[r2SCAN with HSE06 band edges] Ag2BaO2 (I41/amd, No. 141), nitrogen incorporated on the oxygen sublattice (N_O): charge-state transition level (+/0) referenced to the VBM = 0.73 eV, charge-state transition level (+/0) under the CBM = 2.33 eV, charge-state transition level (0/−) referenced to the VBM = 1.54 eV, charge-state transition level (0/−) under the CBM = 1.52 eV
[DFT-HSE06] HfO4Zr (Pc, No. 7), aluminum-silicon pair (Al_Hf–Si_Hf), an ordered alloy: complex binding energy for EF at midgap (> 0 is attractive) = 0.81 eV, complex binding energy for neutral pair from neutral constituents (> 0 is attractive) = 0.75 eV